The (1 1 0) surface of Sc-Ir-Co compound Sc₂IrCo (space group #225) (11.1 Å film) was studied in DFT (PBEsol), where its total magnetic moment per atom equals 0.0 μB per atom. The (10-10) surface of Pt-Ni compound PtNi₃ (space group #166) (6.8 Å film) was studied in HSE06 hybrid DFT, where its total magnetic moment per atom equals 0.8 μB per atom. Within r2SCAN meta-GGA, the (1 1 0) surface of Ba₂TbSbO₆ (space group #225) (6.0 Å film) is found to have a total magnetic moment per atom of 0.6 μB per atom. Fe5As (space group Cmmm) was studied in HSE12s, where its total magnetic moment per atom equals 2.4 μB per atom.